DFT results

CdGaAsS [R3m] by HSE06 hybrid DFT => lowest optical phonon at the zone centre (negative if imaginary) 54.17 cm⁻¹
AlInAsBi [Pmm2] by DFT (PBEsol) => lowest optical phonon at the zone centre (negative if imaginary) 37.19 cm⁻¹
AgCuIn2Te4 [I-42m], +2% biaxial strain in the (001) plane, other dimensions held by r2SCAN meta-GGA => lowest optical phonon at the zone centre (negative if imaginary) 40.99 cm⁻¹
orthorhombic Ga₂Se₃ by DFT (PBEsol) => lowest optical phonon at the zone centre (negative if imaginary) 45.06 cm⁻¹, mean lattice thermal conductivity at 300 K 5.481 W/(m K), mean lattice thermal conductivity at 300 K with a single isotope of each element 5.630 W/(m K); vs measured: Ga2Se3 (sphalerite, F-43m): thermal conductivity = 0.51 W/(m K) (300 K, lattice part)
Ba₂BiNbO₆ [C2/m, No. 12], [001] axis strained uniaxially by +1.6% by r2SCAN meta-GGA => lowest optical phonon at the zone centre (negative if imaginary) -35.66 cm⁻¹, mean electronic relative permittivity 5.484, long-wavelength refractive index (mean over directions) 2.342
Cl [P2₁/c, No. 14], external pressure of 3 GPa by BEEF-vdW (remark: doubtful: it relaxed to a cell whose proportions differ from the given one's by over 8%) => lowest optical phonon at the zone centre (negative if imaginary) 80.34 cm⁻¹
Li₂HfI₆ [P3̄1m, No. 162] by r²SCAN+D3(BJ) => lowest optical phonon at the zone centre (negative if imaginary) 48.98 cm⁻¹
CdZn₄Se₂Te₃ [R3m, No. 160], [11̄00] axis strained uniaxially by -1% by HSE06 hybrid DFT => lowest optical phonon at the zone centre (negative if imaginary) 27.11 cm⁻¹